Calculated properties

| formula | symmetry | system | functional | electron effective mass m* [m₀] |
|---|---|---|---|---|
| MgZnO2 | P3m1 | +1.5% uniaxial strain along [11-20] | rSCAN | 0.28 |
| InAlN2 | P-3m1 | - | HISS | 0.27 |
| C10H10Br2N2 | P-1, triclinic | external pressure of 3 GPa | HSE06+D3(BJ) | 1.77 |
| InSeO3H | P-1 | on the lattice of InSeO3F | r2SCAN meta-GGA | 0.61 |